Computed values

CuGaGe3 (space group P3121, No. 152) | HSE06 (remark: doubtful: it includes the strain energy of another functional's geometry) | excess enthalpy over a mechanical mixture of P3121 CuGe4 and P3121 CuGa4: -6.089 meV atom⁻¹